First-principles data

Crystal  Symmetry  Case  measured  Method  Remark  Result
WPtNi  Imm2  (010) surface, 7.5 Å film  -  PBEsol  -  γ_surf 3.32 J m⁻²
BN  F-43m  -  band gap = 6.4 eV (zincblende, 300 K, indirect)  PBE0  -  calculated electronic band gap 6.54 eV
Y3InN4  Pmmm  -  -  GW (G0W0@PBE)  -  calculated electronic band gap 1.33 eV
Al3InGaAs5  Pm  -  -  PET-OMAD-S+D3(BJ) (machine-learned potential)  -  Voigt–Reuss–Hill shear modulus 32.92 GPa; Hill Young's modulus EH 85.14 GPa; Γ-point frequency of the computational cell's topmost phonon branch 380.8 cm^-1; In4GaAs5–Al4GaAs5 mixing energy (Cm endmembers as reference) 4.691 meV atom⁻¹; ν_VRH 0.293; Vickers hardness (empirical model) 4.972 GPa
Sr2F3Cl  R3m  -  -  PBEsol+D3(BJ)  doubtful  hole conductivity effective mass (directional harmonic mean) 2.658 m₀
MgZnGe2O6  R3  -  -  PBEsol  -  average volume per atom 9.9 Å3/atom
Zr3Ag  Pm-3m  neutral oxygen in an interstitial position, 32-atom supercell  -  PBEsol  -  density of states within about 0.4 eV of the Fermi energy 1.124 states/eV per atom
ordered Hf0.25Zr0.75Mn2  P3m1  -  -  PBE  -  calculated electronic band gap 0.00 eV